First-principles data

formula, symmetry, functional, result
Ni2Cu3Zn3, No. 47, r2SCAN, width of hyperbolic range 0.00 eV; mean interband ε2 from 800 to 2500 nm 29
PdPtIn2, Fm-3m, r2SCAN, mean Bader basin volume (Pd) 17.9 Å³; mean Bader basin volume (Pt) 21.5 Å³; mean Bader basin volume (In) 15.4 Å³
Sc4AsS3, No. 65, r2SCAN, plasma frequency 5.01 eV; rms Fermi velocity 6.14 ×10⁵ m/s; resistivity times mean free path 12.8 ×10⁻¹⁶ Ω m²; lowest plasma frequency 4.93 eV; highest plasma frequency 5.07 eV; resistivity times mean free path along best axis 12.5 ×10⁻¹⁶ Ω m²
La2Co2O7, No. 82, r²SCAN+U, "electrons per atom (filled shells, La 5d) 1.1; band centre from the valence band top (filled shells, La 5d) -2.75 eV; electrons per atom (filled shells, La 4f) 0.2; band centre from the valence band top (filled shells, La 4f) -1.81 eV; electrons per atom (filled shells, Co 3d) 6.8; band centre from the valence band top (filled shells, Co 3d) -4.41 eV"
Ba2CrS4, No. 62, r²SCAN+rVV10, gap slope with pressure -51.5 meV/GPa; theoretical gap slope with log volume 2.09 eV; log moment slope with log volume 0.18; hydrostatic bulk modulus 40.6 GPa
ErHCl, R-3m, r²SCAN+rVV10, mean Bader basin volume (Er) 16.0 Å³; mean Bader basin volume (H) 8.4 Å³; mean Bader basin volume (Cl) 28.2 Å³
Ti2IrGa3, No. 194, r2SCAN, formation energy -0.66 eV/atom
Zr6NiAs2, No. 189, r2SCAN, field gradient Vzz (Ni) 7.01 ×10²¹ V/m²; field gradient's asymmetry (Ni) 0.00; quadrupole coupling size (Ni) 27.5 MHz; highest NQR line (Ni) 13.7 MHz; field gradient Vzz (As) -0.44 ×10²¹ V/m²; field gradient's asymmetry (As) 0.00
Sr2MnMoO6, P21/c, r²SCAN+U, electron mass (along b) 1.8 m_e; electron mass (at 2° from c) 2.9 m_e; electron mass (at 2° from the normal to the bc plane) 9.9 m_e
CaNiPdAl5, No. 44, r2SCAN, resistivity times mean free path along worst axis 18.0 ×10⁻¹⁶ Ω m²
Ca3Mn2O7, No. 63, r²SCAN+U, formation energy -2.68 eV/atom
CoMnSeO6, C2/c, r²SCAN+U, hole mass (at 2° from c) 2.2 m_e; hole mass (along b) 3.5 m_e; hole mass (at 2° from the normal to the bc plane) 6.1 m_e
La12ZrIn3, P4/mmm, r2SCAN, theoretical band gap 0.00 eV
WMoPt2, No. 25, r2SCAN, bulk modulus 309 GPa
FePd5Zn4, No. 123, r2SCAN, mean Bader basin volume (Fe) 10.9 Å³; mean Bader basin volume (Pd) 16.7 Å³; mean Bader basin volume (Zn) 11.2 Å³
MgZrZn4, No. 191, r2SCAN, mean Bader charge (Mg) 1.56 e; mean Bader charge (Zr) 1.32 e; mean Bader charge (Zn) -0.72 e
Pd8Sn2Sb, No. 12, r2SCAN, unscreened plasma energy of free electrons 5.23 eV; least unscreened plasma energy over polarisations 4.64 eV; plasmonic quality −ε1/ε2 at 633 nm 0.29; sunlight absorbed by an opaque piece 37 %; daylight through a 10 nm film 32 %; width of hyperbolic range 0.00 eV
Bi5V2O12, No. 5, r²SCAN+U, mean Bader basin volume (Bi) 17.8 Å³; mean Bader basin volume (V) 6.8 Å³; mean Bader basin volume (O) 13.9 Å³
GdCu2O4, No. 15, r²SCAN shifted to the HSE06 gap, refractive index at long wavelengths 2.62; electronic permittivity 6.89; refractive index at 589 nm 3.73; birefringence at long wavelengths 0.622; birefringence at 589 nm 1.059; onset of direct absorption at 1 per μm 1.88 eV
C15H20ClNO3, No. 2, HSE06, theoretical band gap 4.68 eV
Sr2Au4Zn3In, P-4m2, r2SCAN, elastic constant (C11) 93.6 GPa; elastic constant (C12) 50.2 GPa; elastic constant (C13) 69.7 GPa; elastic constant (C33) 86.2 GPa; elastic constant (C44) 20.6 GPa; elastic constant (C66) 10.8 GPa
Ca2SnSbN, P4/mmm, r2SCAN, permittivity at 633 nm (ε1) -0.05; permittivity at 633 nm (ε2) 15
Co2Fe3P6TeO24, No. 1, r²SCAN+U, "electrons per atom (filled shells, Co 3d) 7.1; band centre from the valence band top (filled shells, Co 3d) -3.23 eV; electrons per atom (filled shells, Fe 3d) 5.6; band centre from the valence band top (filled shells, Fe 3d) -6.43 eV; electrons per atom (filled shells, P 3p) 1.0; band centre from the valence band top (filled shells, P 3p) -5.94 eV"
FrKAuSb, No. 11, r²SCAN+rVV10, electron effective mass 0.39 m_e
Ti3MoSn2, Cmmm, r2SCAN, volume 17.8 Å³/atom
LiClO4·3H2O, No. 186, r²SCAN+rVV10, hydrostatic bulk modulus 25.4 GPa
Rb2UPu2S6, No. 12, r²SCAN+rVV10, electron density of states mass 7.8 m_e; effective density of conduction states at 300 K 5.5e+20 per cm³; distance to the next conduction band of its spin 0.00 eV; hole mass 7.6 m_e; hole density of states mass 13 m_e; effective density of valence states at 300 K 1.1e+21 per cm³
BaSrTiO4, No. 107, r²SCAN shifted to the HSE06 gap, refractive index at 589 nm (across c) 2.13; refractive index at 589 nm (along c) 2.18
Cs5Au4Cl, Immm, r2SCAN, formation energy -0.69 eV/atom
La3YP4, No. 65, r²SCAN+rVV10, bulk modulus 80 GPa
HfTi4In5, No. 123, r2SCAN, shear modulus 58.3 GPa; Young's modulus 145 GPa; Poisson ratio 0.25; density 7.97 g/cm³; hydrostatic bulk modulus 95.3 GPa; universal anisotropy index 0.63
BaZnOTe, No. 186, r²SCAN+rVV10, electron mass (in the ab plane) 0.14 m_e; electron mass (along c) 0.97 m_e